Calculated properties

According to HSE06, a Si dangling bond (backed by one Ge, one O and one Si) with added OH near the interface of SiO2 on Si0.5Ge0.5(001) strained to Si (Si<sub>0.5</sub>Ge<sub>0.5</sub> side of interface 2, d = 0.7 Å) (remark: one site in one model) has a net spin moment (charge state 0) of 0.00 μB.